Task: estimate the HSE06-D3(BJ) on r²SCAN+rVV10 geometries result for a bilayer of MoSiGeN4 (N-Ge-N-Mo-N-Si-N from the bottom) on MoSiGeN4 (N-Si-N-Mo-N-Ge-N from the bottom) in AbBcBbA BcCaCcB stacking (stacking listed bottom to top, anions in uppercase) (remark: not checked against measurements).
Answer: potential step (top vacuum minus bottom vacuum) 90.1 mV

Task: estimate the HSE06-D3(BJ) on r²SCAN+rVV10 geometries result for a SnSSe (S-Sn-Se from the bottom) on SnS<sub>2</sub> bilayer with both layers on AbC sites (site letters run upward, cations lowercase and anions uppercase, layers constrained to equal in-plane lattice constants) (remark: not checked against measurements).
Answer: potential step (top vacuum minus bottom vacuum) 318.8 mV

Task: estimate the optB86b-vdW result for a bilayer of SnSSe (S-Sn-Se from the bottom) in AbC BaC stacking (sites lettered from the bottom, anions in capitals) (remark: not checked against measurements).
Answer: potential step (top vacuum minus bottom vacuum) 511.5 mV, rigid-layer shear mode frequency 20.4 cm-1 and ω<sub>LBM</sub> (rigid layers) 29.1 cm-1

Task: estimate the HSE06-D3(BJ) on r²SCAN+rVV10 geometries result for a bilayer of GaSe-type Ga2SSe (Se-Ga-Ga-S from the bottom) on HfS2 midway between AbC AccA and AbC BaaB stacking (site letters run upward, cations lowercase and anions uppercase, layers constrained to equal in-plane lattice constants) (remark: not checked against measurements).
Answer: potential step (top vacuum minus bottom vacuum) -205.9 mV

Q: What does HSE06-D3(BJ) on r²SCAN+rVV10 geometries give for a HfSSe (Se-Hf-S from the bottom) on HfS<sub>2</sub> bilayer midway between AbC AcB and AbC BaC stacking (site letters run upward, cations lowercase and anions uppercase, layers constrained to equal in-plane lattice constants) (remark: not checked against measurements)?
A: The potential step (top vacuum minus bottom vacuum) is 21.3 mV.

Q: What does HSE06-D3(BJ) on r²SCAN+rVV10 geometries give for a bilayer of GaSe-type GaInS2 (S-In-Ga-S from the bottom) on SnS2 in AbC AccA stacking (site letters run upward, cations lowercase and anions uppercase, layers constrained to equal in-plane lattice constants) (remark: not checked against measurements)?
A: The potential step (top vacuum minus bottom vacuum) is 460.4 mV.

Task: estimate the optB86b-vdW result for a bilayer of HfSSe (Se-Hf-S from the bottom) on HfSe<sub>2</sub> in AbC CaB stacking (site letters run upward, cations lowercase and anions uppercase, layers constrained to equal in-plane lattice constants) (remark: not checked against measurements).
Answer: potential step (top vacuum minus bottom vacuum) 40.7 mV

Q: What does optB86b-vdW give for a parallel bilayer of CdCl2 on SnSe2 in AbC AbC stacking (sites lettered from the bottom, anions in capitals, strained to a common lattice) (remark: not checked against measurements)?
A: The potential step (top vacuum minus bottom vacuum) is 76.8 mV, the rigid-layer shear mode frequency is 15.3 cm-1 and the ω<sub>LBM</sub> (rigid layers) is 28.6 cm-1.

Task: estimate the rev-vdW-DF2 result for a bilayer of GaSe-type Ga2SSe (Se-Ga-Ga-S from the bottom) on GaS in AbbA AccA stacking (sites lettered from the bottom, anions in capitals, strained to a common lattice) (remark: not checked against measurements).
Answer: potential step (top vacuum minus bottom vacuum) -268.8 mV

Q: What does HSE06-D3(BJ) on r²SCAN+rVV10 geometries give for a bilayer of H-WSTe (S-W-Te from the bottom) in AbA BcB stacking (stacking listed bottom to top, anions in uppercase) (remark: not checked against measurements)?
A: The potential step (top vacuum minus bottom vacuum) is 2824.6 mV.

Task: estimate the HSE06-D3(BJ) on r²SCAN+rVV10 geometries result for a bilayer of GaSe-type GaInSe2 (Se-In-Ga-Se from the bottom) on SnSe2 midway between AbC AbbA and AbC BccB stacking (site letters run upward, cations lowercase and anions uppercase, layers constrained to equal in-plane lattice constants) (remark: not checked against measurements).
Answer: potential step (top vacuum minus bottom vacuum) 301.9 mV

Task: estimate the optB86b-vdW result for a bilayer of GaSe-type GaInSe2 (Se-Ga-In-Se from the bottom) on ZrSe2 midway between AbC AbbA and AbC BccB stacking (site letters run upward, cations lowercase and anions uppercase, layers constrained to equal in-plane lattice constants) (remark: not checked against measurements).
Answer: potential step (top vacuum minus bottom vacuum) -200.7 mV

Task: estimate the HSE06-D3(BJ) on r²SCAN+rVV10 geometries result for a BP–WSSe bilayer in AbA Ac stacking, with BP on the S face of WSSe (Se-W-S from the bottom) (site letters run upward, cations lowercase and anions uppercase, layers constrained to equal in-plane lattice constants) (remark: not checked against measurements).
Answer: potential step (top vacuum minus bottom vacuum) -688.1 mV

Task: estimate the HSE06-D3(BJ) on r²SCAN+rVV10 geometries result for an antiparallel bilayer of CdI2-type ZnBr2 on HfSe2 midway between AbC AcB and AbC BaC stacking (site letters run upward, cations lowercase and anions uppercase, layers constrained to equal in-plane lattice constants) (remark: not checked against measurements).
Answer: potential step (top vacuum minus bottom vacuum) 64.4 mV

Q: What does optB86b-vdW give for a bilayer of SnSSe (S-Sn-Se from the bottom) on ZrS<sub>2</sub> in AbC CaB stacking (site letters run upward, cations lowercase and anions uppercase, layers constrained to equal in-plane lattice constants) (remark: not checked against measurements)?
A: The potential step (top vacuum minus bottom vacuum) is 454.0 mV.

Task: estimate the HSE06-D3(BJ) on r²SCAN+rVV10 geometries result for ZrSSe over ZrSe<sub>2</sub> (S, Zr and Se planes from the bottom up) at the AbC AbC/AbC BcA midpoint stacking (site letters run upward, cations lowercase and anions uppercase, layers constrained to equal in-plane lattice constants) (remark: not checked against measurements).
Answer: potential step (top vacuum minus bottom vacuum) -75.1 mV

Task: estimate the HSE06-D3(BJ) on r²SCAN+rVV10 geometries result for the MgBr<sub>2</sub> (top)/ZrSe<sub>2</sub> (bottom) bilayer with antiparallel alignment and AbC AcB stacking (site letters run upward, cations lowercase and anions uppercase, layers constrained to equal in-plane lattice constants) (remark: not checked against measurements).
Answer: potential step (top vacuum minus bottom vacuum) 93.1 mV

Q: What does HSE06-D3(BJ) on r²SCAN+rVV10 geometries give for a bilayer of GaSe-type GaInS2 (S-Ga-In-S from the bottom) in AbbA CbbC stacking (stacking listed bottom to top, anions in uppercase) (remark: not checked against measurements)?
A: The potential step (top vacuum minus bottom vacuum) is -836.8 mV.